First-principles data

[WC] Ni7Pd (C2/m, monoclinic): N(E) within ~0.2 eV of E_F = 1.602 states/eV per atom, spin polarization near the Fermi level = -78.77 %, largest local magnetic moment (spin contribution) = 0.703 μ_B
[PW91] HfMoC2 (P4/mmm): N(E) within ~0.2 eV of E_F = 0.398 states/eV per atom, Fermi velocity averaged over the Fermi surface = 6.631 10⁵ m/s
[GGA-PBEsol] ScTaO4 (P21): calculated band-gap energy = 3.1 eV
[GGA-PBEsol] aktashite (As4Cu6Hg3S12), [0001] axis strained by -3%, remaining dimensions unchanged: average nearest-neighbor distance = 2.280 Å, minimum distance from S to its nearest neighbors = 2.219 Å, largest S–ligand distance in the first coordination shell = 2.558 Å
[GGA-PBEsol] KNaNbO6Ta (Pmmm, orthorhombic), (100)-plane biaxial strain: -2.4%: volume = 12 Å³ per atom
[r²SCAN+rVV10] Ge3Si11 (Imm2, orthorhombic): average electron effective mass = 0.28 mₑ
[GGA-PBE] B4LiNa7O10 (P1, triclinic), (001)-plane biaxial strain: +2%: lattice parameter a = 6.566 Å, cell length b = 6.654 Å, unit-cell parameter c = 6.592 Å, density = 2.371 g/cc, average nearest-neighbor distance = 1.710 Å, minimum distance from Li to its nearest neighbors = 2.004 Å
[GGA-PBE] CoMnNi (P3m1, trigonal), constrained to the CoPtNi lattice: N(E) within ~0.2 eV of E_F = 1.421 states/eV per atom, Fermi velocity averaged over the Fermi surface = 1.885 10⁵ m/s, spin polarization near the Fermi level = -57.73 %, largest local magnetic moment (spin contribution) = 2.968 μ_B
[GGA-PBE] InO3Sc (R3c, rhombohedral), +1.5% (10-10) biaxial strain, out-of-plane dimension fixed: calculated band-gap energy = 2.7 eV
[r²SCAN+rVV10] AsBGaN (P3m1, trigonal): ΔH_f = -0.3 eV atom⁻¹
[PET-OMat-S (machine-learned potential)] ruthenium monosilicide (P6_3/mmc, hexagonal): ΔH_f = -0.4 eV atom⁻¹ [experiment: RuSi (phase not stated): formation enthalpy -84.5 kJ/mol (298 K)]
[r²SCAN] SiSn (I-4m2, tetragonal), at p = 2 GPa: ΔV/V_0 = -2.654 %
[GW (G₀W₀@PBE)] HfSSe (C2/m, monoclinic), applied [010]–[001] shear of +0.75%: calculated band-gap energy = 1.1 eV
[PBE+U] Cs2LaO7V2 (P-1, triclinic): ΔH_f = -2.7 eV atom⁻¹
[PET-MAD-S 1.6 (machine-learned potential)] Heusler LuCu2In (Fm-3m), at 5 GPa (remark: without LO-TO splitting): highest Γ-point phonon frequency = 179 cm^-1
[GGA-PBEsol] AgMn6Ni (P4/mmm, tetragonal) (remark: doubtful): density = 9.230 g/cc, average nearest-neighbor distance = 2.445 Å, lattice parameter a = 3.532 Å, unit-cell parameter c = 7.156 Å, average distance from the Ag site to its 12 nearest neighbors = 2.568 Å